Calculations on a (11-20)-oriented surface of ordered PbSe0.5Te0.5 (#160) (4.3 Å film) with SOGGA yield a γ_surf of 0.3 J m⁻². Calculations on a (100)-oriented surface of CoCuAl (#11) (7.7 Å film) with GGA-PBEsol yield a work function φ of 4.5 eV.